Simulation summary

1. C1 S2 Ta2, nanosheet: HISS WF 5.67 eV
2. tetragonal Ir2 Ru1 W3 (space group P4/mmm), (1 0 1) slab, 8.0 Å film: r²SCAN+SOC WF 4.67 eV